Computed values

Hg1 Mg3 Se4 (space group P-43m) by r2SCAN and r2SCAN+rVV10 (remark: signs depend on the cell's orientation) → ionic Pockels tensor component r41^ion -2.37 pm/V
B1 Ba1 F3 O1 (space group P2_1/c), 600 K by r2SCAN → κL along a in a single 100 nm grain 0.83 W/m-K, κL along b in a single 100 nm grain 0.71 W/m-K, intragrain lattice thermal conductivity along c for a grain size of 100 nm 2.2 W/m-K
defect chalcopyrite CdGa2Se4 (space group I-4) by r2SCAN+rVV10 → square root of the per-axis mean-square displacement (MSD) of Cd at 0 K 0.045 angstrom, square root of the per-axis mean-square displacement (MSD) of Ga at 0 K 0.045 angstrom, square root of the per-axis mean-square displacement (MSD) of Se at 0 K 0.044 angstrom
Ge1 K1 S4 Y1 (space group P2_1), p-type carriers by r2SCAN + SOC → Seebeck coefficient α for a doping density of 1e+18/cm³ at 300 K 575 μV K⁻¹, Seebeck coefficient α for a doping density of 1e+19/cm³ at 300 K 377 μV K⁻¹, Seebeck coefficient α for a doping density of 1e+20/cm³ at 300 K 188 μV K⁻¹, Seebeck coefficient α for a doping density of 1e+21/cm³ at 300 K 46 μV K⁻¹
TiNb(PO4)3 (space group R3c) by r2SCAN → square root of the c-axis mean-square displacement (MSD) of Ti at 298 K 0.073 angstrom, u_rms of Ti perpendicular to c at 298 K 0.069 angstrom, square root of the c-axis mean-square displacement (MSD) of Nb at 298 K 0.068 angstrom, u_rms of Nb perpendicular to c at 298 K 0.064 angstrom, square root of the c-axis mean-square displacement (MSD) of P at 298 K 0.080 angstrom, u_rms of P perpendicular to c at 298 K 0.071 angstrom
β-SrCN2 (space group R-3m) by r2SCAN → rate of change of band-gap energy with temperature at 300 K -1.06 meV/K, band gap ZPR -418 meV, band gap renormalization at 300 K -617 meV, change in band gap from 0 to 300 K -199 meV, average high-frequency dielectric constant ε∞ 3.00
alpha-NbO2, p-type carriers by HSE06 + SOC (remark: The holes are so heavy that they may hop rather than move in bands, which the calculation assumes) → Seebeck coefficient α for a doping density of 1e+18/cm³ at 600 K 835 μV K⁻¹, Seebeck coefficient α for a doping density of 1e+19/cm³ at 600 K 636 μV K⁻¹, Seebeck coefficient α for a doping density of 1e+20/cm³ at 600 K 439 μV K⁻¹, Seebeck coefficient α for a doping density of 1e+21/cm³ at 600 K 248 μV K⁻¹
Cu1 F2 O3 W1 (space group P2_1/m), 600 K by r2SCAN → third-order anharmonic force in classically sampled thermal configurations as a percent of the harmonic force 21, four-phonon share of heat-carrying phonon scattering in per cent 25, wave-like tunneling share of κL in percent 30
MgCr2SnSe6 (space group R3), at 300 K by r2SCAN → κL 4.4 W/m-K, isotopically pure lattice thermal conductivity 4.5 W/m-K, polycrystalline lattice thermal conductivity (100 nm grain size) 2.5 W/m-K, thermal diffusivity due to phonons 2.5 mm²/s, constant-volume heat capacity 1.76 MJ/(m³ K), anharmonic phonon linewidth as a percentage of phonon frequency (weighted by heat capacity) 1.2
matlockite (PbClF) (space group P4/nmm) by r2SCAN → frequency of the highest phonon mode 353 1/cm, highest LO phonon frequency at Γ 352 1/cm, phonon band centre 138 1/cm, Debye temperature θD from the average phonon frequency 265 K, width of the widest forbidden frequency range between phonon bands 0 1/cm, ZPE 25.7 meV per atom
B1 O9 Pr3 W1 (space group P6_3), 300 K by r2SCAN → a-axis phonon thermal conductivity κph 2.4 W/m-K, lattice thermal conductivity along the b axis 2.4 W/m-K, lattice thermal conductivity along the c axis 2.6 W/m-K
RhAsS (space group P213) by r2SCAN → maximum polar LO phonon wavenumber 384 1/cm